Compound; Space group; Case; Functional; Remark; Surface energy γ [J/m2]
Fe4Co3PtNi2; Amm2; (010) surface, 3.6 Å film; HSE06; doubtful: it includes the strain energy of another functional's geometry; 1.9
AgPd₂Mg₇ (112̄0); P3m1; 9.2 Å film; HSE06; doubtful: it includes the strain energy of another functional's geometry; 0.7
Sn₂In₃RhLa₃ (101̄0); P6̄2m; 13.3 Å film; HSE06; doubtful: it includes the strain energy of another functional's geometry; 0.8
Sn₂Au₃Pd₄ (001); C2/m; 8.4 Å film; optPBE-vdW; doubtful: it includes the strain energy of another functional's geometry; 1.2
LaCa₂SbO₆ (001); P2₁/c; 4.1 Å film; PBEsol; -; 1.4
Ga₃InCu (010); P2₁/m; 3.9 Å film; r2SCAN+SOC; -; 0.7
PdMn₂Hf₃ (110); P4/mmm; 4.5 Å film; HSE06; doubtful: it includes the strain energy of another functional's geometry; 1.2
AuSrP (112̄0); P6̄m2; 4.3 Å film; r2SCAN; -; 0.9
Cs₄TeHI (100); I4mm; 11.3 Å film; PET-OMat-S (machine-learned potential); -; 0.1
AlCu₂PtSc₄ (112̄0); R3̄m; 6.9 Å film; r2SCAN; -; 1.4
indium(I) selenide (In₂Se); P3̄m1; (0001)-oriented surface, 11.1 Å film; PET-MAD-S 1.6 (machine-learned potential); -; 0.3
Zn₃Cu₂PtHf₃ (101̄0); P6̄2m; 5.9 Å film; PET-MAD-S 1.6 (machine-learned potential); -; 2.3